Calculated properties

Compound	Symmetry	System	Functional	Calculated min. direct gap [eV]
Al2GeSe	I-42d	(001) biaxial strain, ε = +3%	r2SCAN	1.488
Bi3S3O2	I4/mmm	ε_[100] = -1.5%, uniaxial	rVV10	0.285